First-principles data

When tetragonal Y$_3$RhCu$_2$ (#123) is calculated with r2SCAN meta-GGA, the energy of formation is -0.43 eV per atom. When YAg3In2 (C2/m) is calculated with r2SCAN meta-GGA, the electrons per atom (filled shells, Y 4d) is 2.0, the band centre from the Fermi level (filled shells, Y 4d) is -2.08 eV, the electrons per atom (filled shells, Ag 4d) is 9.8, the band centre from the Fermi level (filled shells, Ag 4d) is -5.14 eV, the electrons per atom (filled shells, In 5s) is 1.2 and the band centre from the Fermi level (filled shells, In 5s) is -6.00 eV. When orthorhombic FeGaO$_3$ is calculated with r2SCAN+U, the electrons per atom (filled shells, O 2p) is 5.1 and the band centre from the valence band top (filled shells, O 2p) is -2.89 eV. When tetragonal HfTiAs (#129) is calculated with r2SCAN meta-GGA, the interband ε2 (3 eV) is 14 and the interband ε2 (5 eV) is 8.8. When TiMoB4 (Immm) is calculated with r2SCAN meta-GGA, the bulk modulus is 292 GPa. We ran r2SCAN + SOC on CrRu2Zn (P4/mmm) and found that its magnetic anisotropy constant is 1.33 MJ/m³, its magnetic anisotropy energy is 0.44 meV per magnetic atom, its magnetic anisotropy field is 15 T, its magnetic hardness parameter is 5.98, its bound on the energy product is 9 kJ/m³ and its spin magnetisation is 0.22 T. We ran r2SCAN meta-GGA on tetragonal Cu$_5$ZnAl$_2$ (#139) and found that its wavelength (dip in reflectance) is 570 nm and its reflectance (dip in reflectance) is 45 %. When LaEuPd4Si4 (P4/mmm) is calculated with r2SCAN meta-GGA, the field gradient Vzz (La) is 0.51 ×10²¹ V/m², the field gradient's asymmetry (La) is 0.00, the quadrupole coupling size (La) is 2.54 MHz, the highest NQR line (La) is 0.544 MHz, the field gradient Vzz (Eu) is -1.81 ×10²¹ V/m² and the field gradient's asymmetry (Eu) is 0.00. We ran r2SCAN+rVV10 on monoclinic Cs$_2$BaI$_4$ (#12) and found that its energy of formation is -1.89 eV per atom. We ran r2SCAN meta-GGA on hexagonal Mg$_3$PdIn$_3$ (#194) and found that its field gradient Vzz (Mg) is 1.61 ×10²¹ V/m², its field gradient's asymmetry (Mg) is 0.12, its quadrupole coupling size (Mg) is 7.73 MHz, its highest NQR line (Mg) is 2.31 MHz, its field gradient Vzz (In) is 2.47 ×10²¹ V/m² and its field gradient's asymmetry (In) is 0.59. When monoclinic Cu$_2$In$_2$Sn (#15) is calculated with r2SCAN meta-GGA, the field gradient Vzz (Cu) is 1.49 ×10²¹ V/m², the field gradient's asymmetry (Cu) is 0.82, the quadrupole coupling size (Cu) is 7.90 MHz, the highest NQR line (Cu) is 4.38 MHz, the field gradient Vzz (In) is -17.3 ×10²¹ V/m² and the field gradient's asymmetry (In) is 0.75. When rhombohedral RbNa$_2$Cu$_3$As$_2$ (#166) is calculated with r2SCAN meta-GGA, the hole mass (in the ab plane) is 0.38 m_e and the hole mass (along c) is 1.3 m_e.